Task: estimate the MS1 result for a neutral calcium vacancy in tetragonal Ca4Sb2S (I-42d) (28-atom cell) (remark: doubtful).
Answer: net spin moment of the cell 0.136 μB and largest spin moment on one atom 0.071 μB

Task: estimate the HSE12s result for Ag substituting for Cu (site 1 of 3) in Zr2NiCu3Si4 (P-4m2) (1 in 12).
Answer: density of states within about 0.4 eV of the Fermi level 0.202 states/eV per atom

Task: estimate the GGA-PBEsol result for a molybdenum dopant on a palladium site in tetragonal PdNiGe (P4/nmm) (12.5% Mo).
Answer: density of states within about 0.4 eV of the Fermi level 0.405 states/eV per atom

Q: What does optPBE-vdW give for the (110) facet of orthorhombic plutonium diantimonide (Cmce) (4.3 Å film)?
A: The work function is 4.29 eV.